{"formula": "LiNiRhGe", "sg": "F-43m", "xc": "DFT-r2SCAN", "resistivity ρ at 300 K [μΩ-cm]": 8}
{"formula": "α-LaC2", "xc": "DFT-r2SCAN", "resistivity ρ at 300 K [μΩ-cm]": 16}
{"formula": "PdBe5", "sg": "F-43m", "xc": "DFT-PBEsol", "resistivity ρ at 300 K [μΩ-cm]": 27}
{"formula": "ScTiGe", "sg": "P4/nmm", "xc": "DFT-PBEsol", "resistivity ρ at 300 K [μΩ-cm]": 46}
{"formula": "BaMg2Au2", "sg": "I4/mmm", "xc": "DFT-r2SCAN", "resistivity ρ at 300 K [μΩ-cm]": 15}
{"formula": "Ti2AlSi3", "sg": "Amm2", "xc": "DFT-PBEsol", "resistivity ρ at 300 K [μΩ-cm]": 21}
{"formula": "KNi3HgS2", "sg": "R-3m", "xc": "DFT-PBEsol", "resistivity ρ at 300 K [μΩ-cm]": 9}
{"formula": "BaIn4", "sg": "I4/mmm", "xc": "DFT-PBEsol", "resistivity ρ at 300 K [μΩ-cm]": 27}
{"formula": "AlB2-type YB2", "sg": "P6/mmm", "xc": "DFT-r2SCAN", "resistivity ρ at 300 K [μΩ-cm]": 15, "lab value": "resistivity = 39 μΩ cm (298 K)"}
{"formula": "Zr2PTe2", "sg": "P-3m1", "xc": "DFT-r2SCAN", "resistivity ρ at 300 K [μΩ-cm]": 54}
{"formula": "Ti2B2O", "sg": "R-3m", "xc": "DFT-PBEsol", "resistivity ρ at 300 K [μΩ-cm]": 15}
{"formula": "LiCoSi4", "sg": "I4/mcm", "xc": "DFT-PBEsol", "resistivity ρ at 300 K [μΩ-cm]": 15}
{"formula": "Y2Ni2In", "sg": "Cmmm", "xc": "DFT-PBEsol", "resistivity ρ at 300 K [μΩ-cm]": 18}
{"formula": "Pt5AlP", "sg": "P4/mmm", "xc": "DFT-PBEsol", "resistivity ρ at 300 K [μΩ-cm]": 20}
{"formula": "TiTaAl6", "sg": "P4/mmm", "xc": "DFT-r2SCAN", "resistivity ρ at 300 K [μΩ-cm]": 16}
{"formula": "Pt2InBi", "sg": "P-6m2", "xc": "DFT-r2SCAN", "resistivity ρ at 300 K [μΩ-cm]": 12}